Computed values

crystal  space group  case  method  remark  result
NiCu2Al2  Cm  (010) surface, 7.1 Å film  r²SCAN+rVV10  -  computed band gap E$_{g}$ 0.00 eV
Ti3Ni3Ge2Si  P-62m  -  r²SCAN  -  average DOS within approximately ±0.4 eV of the Fermi level 0.657 states/eV per atom
SrSnS$_{2}$F  P4/nmm  -  PET-MAD-S 1.6 (machine-learned potential)  -  mean atomic volume 21.5 Å³ per atom
Rb$_{2}$Cd$_{2}$SSe$_{2}$  C2/m  -  OFR2  -  computed band gap E$_{g}$ 1.40 eV
Cu$_{4}$ZrS$_{4}$  I-42m  (001) slab, d$_{slab}$ = 10.7 Å  LDA  doubtful: it includes the strain energy of another functional's geometry  E$_{surf}$ 0.27 J/m2
NbV$_{2}$Cr$_{21}$  C2/m  -  HSE06  -  average DOS within approximately ±0.4 eV of the Fermi level 0.408 states/eV per atom; mixing energy relative to VCr$_{7}$ and NbCr$_{7}$ in the P4/mmm structure 3.453 meV per atom
iron chromium sulfide  C2/m  (010) slab, d$_{slab}$ = 7.8 Å  SCAN+rVV10  doubtful: it includes the strain energy of another functional's geometry  E$_{surf}$ 0.79 J/m2
ZrV$_{2}$B$_{2}$  I4/mmm  Ta$_{V}$, sublattice concentration 1/10  HSE06  -  average DOS within approximately ±0.4 eV of the Fermi level 0.368 states/eV per atom